compound  space group  case  theory  remark  magnetization M [μ_B/atom]
Nb₂Rh₂BiSb  P-4m2, #115  -  r2SCAN  doubtful  0.33
LiFeF₄  Cmmm, #65  [100] axis strained uniaxially by -0.8%  r2SCAN  -  0.00
CoPt₈  I4/mmm, #139  pressure: 15 GPa  PBEsol  doubtful: two programs disagree under PBEsol  0.42
MnGa₄  Im-3m, #229  (111)-plane biaxial strain: +2%  rVV10  -  0.00
Ni₃In  P6₃/mmc, #194  [1-100] axis strained uniaxially by -1.6%  r2SCAN  -  0.21
GeCu₂O₄  C2/c, #15  [100] axis strained uniaxially by +2.4%  HSE06  -  0.00
L10 MnPd  P4/mmm  +2% uniaxial strain along [001]  r2SCAN  -  0.00
Er₂BiTe  R-3m, #166  -  AM05+U  -  1.37